Calculated properties

cubic ordered Sc0.75Al0.25N (P-43m), uniaxially strained by +1.5% along [110] by DFT (PBEsol) -> lowest zone-centre optic mode frequency (negative when imaginary) 217.2 cm^-1
trigonal Sn2Ge3Pb3 (P3m1) by MACE-MPA-0 (machine-learned potential) -> lowest zone-centre optic mode frequency (negative when imaginary) 15.02 cm^-1
ZnO by DFT (PBEsol) -> lowest zone-centre optic mode frequency (negative when imaginary) 94.81 cm^-1
orthorhombic ZnSb (Pbca), uniaxially strained by +1% along [100] by MACE-MPA-0+D3(BJ) (machine-learned potential) -> lowest zone-centre optic mode frequency (negative when imaginary) 32.61 cm^-1
rhombohedral CsSbF6 (R-3) by DFT (PBEsol) (remark: doubtful) -> lowest zone-centre optic mode frequency (negative when imaginary) 60.71 cm^-1
monoclinic YNbO4 (P2/c) by MACE-MPA-0 (machine-learned potential) -> lowest zone-centre optic mode frequency (negative when imaginary) 128.5 cm^-1
Cd2SSe (P-6m2), +2.4% biaxial strain in the (0001) plane by r2SCAN meta-GGA -> lowest zone-centre optic mode frequency (negative when imaginary) 47.99 cm^-1
gamma-TiAl (P4/mmm), uniaxially strained by -1% along [100] by MACE-MPA-0 (machine-learned potential) -> lowest zone-centre optic mode frequency (negative when imaginary) 225.5 cm^-1